First-principles data

## CsCuFe2Br8 (space group C2/m)
r2SCAN+U+rVV10 results
magnetization M: 0.00 μB per atom

## WMo2Se4S2 (space group P3m1)
r2SCAN+rVV10 shifted to the HSE06 gap results
n(E ⊥ c) at 589 nm: 4.87
refractive index for 589 nm light polarised parallel to the c-axis: 3.21

## Ba3Ca2Bi4 (space group C2/m, No. 12)
r2SCAN+rVV10 results
barium 5p occupation number per atom: 6.0
occupied Ba 5p band centre relative to EF: -13.60 eV
bismuth 6s occupation number per atom: 1.8
occupied Bi 6s band centre relative to EF: -9.73 eV
bismuth 6p occupation number per atom: 4.6
occupied Bi 6p band centre relative to EF: -1.15 eV

## Co(BF4)F (space group C2/c, No. 15)
r2SCAN+U shifted to the HSE06 gap results
refractive index n (λ → ∞): 1.38
clamped-ion dielectric permittivity ε(∞): 1.92
real part of the complex refractive index at 589 nm: 1.39
optical anisotropy Δn in the long-wavelength limit: 0.036
Δn(589 nm): 0.039
Abbe no.: 93

## Sr3B2N4 (space group Pm-3m)
r²SCAN results
shear modulus of elasticity: 37.6 GPa
Young modulus: 97.0 GPa
Poisson's ratio (μ): 0.29
density: 3.81 g/cm³
inverse volume compressibility: 77.2 GPa
universal anisotropy factor AU: 1.2
measured: Sr3B2N4 (α, cubic, Im-3m): density = 3.8 g/cm³ (calculated from X-ray cell)

## ordered K0.5Li0.5Se (space group I-42d, No. 122)
r2SCAN+rVV10 results
potassium electric field gradient (Vzz): -0.18 ×10²¹ V/m²
(Vxx − Vyy)/Vzz at the K site: 0.00
magnitude of the K quadrupole coupling constant: 0.263 MHz
highest zero-field quadrupole resonance frequency of the K nuclei: 0.132 MHz
lithium electric field gradient (Vzz): -0.09 ×10²¹ V/m²
(Vxx − Vyy)/Vzz at the Li site: 0.00

## SrNiZn11 (space group C2/m)
r²SCAN results
density of states at the Fermi level: 0.39 per eV per atom

## CePtIn4 (space group Cmcm, No. 63)
r²SCAN results
magnetization M: 0.00 μB per atom

## HfRu4Zn2Ge (space group P4/mmm)
r²SCAN results
ΔHf: -0.32 eV/atom

## TlAgPuS3 (space group Cmcm, No. 63)
r²SCAN results
shortest Ag–S distance: 2.46 Å
shortest Pu–S distance: 2.71 Å
shortest Tl–S distance: 3.15 Å

## BaHfCl6 (space group C2/c, No. 15)
r2SCAN+rVV10 results
calculated Eg: 4.30 eV

## Sc6Ni16Ge7 (space group Fm-3m, No. 225)
r²SCAN results
ΔHf: -0.60 eV/atom